Computed values

DFT (r2SCAN) run on regular O atom (as a self-trapping site) near the interface of amorphous Al2O3 on amorphous InGaZn4O7, 2.5 Å into the amorphous InGaZn4O7 from interface 2, at a site bonded to 3 In, Fermi level at the VBM of amorphous InGaZn4O7 (remark: one site in one model; not checked against measurements) finished: formation energy for charge 0 with the neutral as-built site as zero = 0.00 eV
DFT (r2SCAN) run on regular Si atom (as a self-trapping site) near the interface of nitrided SiO2 on Si(001), 2.8 Å into the amorphous SiO2 from interface 1, at a site bonded to 2 N + 2 O, Fermi level at the VBM of Si (remark: one site in one model; not checked against measurements) finished: formation energy for charge 0 with the neutral as-built site as zero = 0.00 eV
DFT (r2SCAN) run on a regular Si atom (as a self-trapping site) near the interface of amorphous SiO2 on amorphous InGaZnO4 (model 2), 5.5 Å into the amorphous SiO2 from interface 1, at a site bonded to 4 O, Fermi level at the VBM of amorphous InGaZnO4 (remark: one site in one model; not checked against measurements) finished: formation energy for charge 0 with the neutral as-built site as zero = 0.00 eV